First-principles data

- SrY4O6 [Cmcm]: r2SCAN shear modulus μ 67 GPa, Young's modulus 172 GPa
- Hf3ZrO8 [P-1], (11-2) slab: HSE06, as a correction to r2SCAN depth of the HSE06 conduction band minimum below the vacuum level 2.33 eV, ionisation energy calculated with HSE06 7.90 eV
- YAgPb [P-62m]: r2SCAN V/N 24.6 Å³/atom
- Sr7Al12MoO24Se2 [Cm]: r2SCAN ΔHf -3.09 eV atom⁻¹
- ecandrewsite (ZnTiO3), H in an interstitial position: r2SCAN, against HSE06's band edges depth of the donor charge transition level from the CBM 0.87 eV, depth of the defect's deepest level from the nearer band edge 0.87 eV, defect acceptor level above the valence band edge 3.90 eV, E_f(H_i⁺) at the VBM referenced to H2(g) -1.95 eV
- CaCu9Si2 [I41/amd]: r2SCAN ΔHf -0.16 eV atom⁻¹
- CaCdGa [C2/m]: r2SCAN+rVV10 ΔHf -0.48 eV atom⁻¹
- K2Cu(C2H3O2N3)2·4H2O [P21/c]: r2SCAN crystallographic density Dx 1.99 g cm⁻³, decomposition energy (negative if stable) 48 meV atom⁻¹, cohesive energy of the solid 4.25 eV atom⁻¹
- ScCoGe [P-62m]: r2SCAN E_form of the lowest-energy stoichiometric antisite pair 1.69 eV
- V5GeSi2 [I4/mcm], (102) surface: r2SCAN surface energy σ 2.48 J/m^2
- PrPdCd [P-62m], (20-21) slab: r2SCAN surface energy σ 1.04 J/m^2
- Pd3Pt2Sb [Cmmm]: r2SCAN bulk modulus K 195 GPa
- InSI [Pmmn]: r2SCAN+rVV10 shear modulus μ 15 GPa, Young's modulus 38 GPa
- Ge5Se6 [C2/m], (100) slab: r2SCAN surface energy σ 0.16 J/m^2
- Ti5Rh6Ge [P2/m]: r2SCAN ΔHf -0.82 eV atom⁻¹
- AcAgOSe [P4/nmm]: HSE06 net magnetic moment μ 0.00 μB/atom
- InTaO4 [Cmmm]: HSE06 calculated bandgap 4.14 eV
- Sc3AsN [Cmcm]: r2SCAN crystallographic density Dx 4.52 g cm⁻³, decomposition energy (negative if stable) 42 meV atom⁻¹, cohesive energy of the solid 5.45 eV atom⁻¹, electronic density of states at the Fermi level N(EF) 0.62 per eV per atom
- 2H-CuAlO2, (10-10) slab: r2SCAN E_vac − E_VBM 4.82 eV
- MgTeO4 [Cmcm]: r2SCAN shear modulus μ 37 GPa, Young's modulus 92 GPa
- NaTl-type LiZn, (110) slab: RPBE ΔE_ads of undissociated N2 at the RPBE level -0.08 eV
- MnFeCo2 [Fm-3m]: r2SCAN largest atom-resolved magnetic moment 3.14 μ_B, saturation magnetisation μ_0M_s 2.31 T, magnitude of the spin polarisation P at the Fermi energy 29 %, energetic preference for ferromagnetism over the lowest-lying alternative ordering 243 meV per magnetic atom
- orthorhombic Gd2TiO5, H in an interstitial position: r2SCAN E_bind (single H interstitial) -1.73 eV, lattice volume expansion due to a single hydrogen interstitial 4.5 Å^3, change in total magnetic moment of the cell on adding one H atom 0.99 μ_B
- SmZrPt6 [P4/mmm]: r2SCAN ΔHf -1.07 eV atom⁻¹
- CaAs2O6 [P-31m], (10-11) surface: r2SCAN electron affinity (semilocal DFT) 3.65 eV, VBM depth below vacuum (semi-local functional) 8.27 eV
- Li2CdCl4 [Imma]: G0W0 from r2SCAN quasi-particle gap from single-shot GW 6.55 eV
- LuCoO3 perovskite [Pnma], (201) surface, no spin: r2SCAN (remark: may be polar) surface energy σ 1.96 J/m^2
- Ba2AuBi [Fm-3m]: r2SCAN+rVV10 ΔHf -1.03 eV atom⁻¹
- thortveitite-type Sc2Ge2O7 [C2/m]: HSE06 calculated bandgap 6.34 eV
- ZrSnO4 [P2/c], (11-1) slab: G0W0 from r2SCAN, with the vacuum from r2SCAN (remark: about 0.4 eV less on a face of like energy) ionisation potential of the most stable crystal face from one-shot GW 8.83 eV, G0W0 electron affinity of the most stable surface 3.13 eV
- alpha-SrSiO3 [C2/c], Ag in an interstitial position: the study of a defect (r2SCAN, against HSE06's band edges) mid-gap defect formation energy in the most favourable chemical-potential limit 1.76 eV, interstitial E_f at EF = Eg/2 (elemental chemical potential) 1.76 eV
- mu-Nb6Fe7: r2SCAN, with faces that a learned potential relaxed and DFT didn't 5 nm particle formation energy from slabs optimized with a machine learning potential rather than DFT 0.297 eV atom⁻¹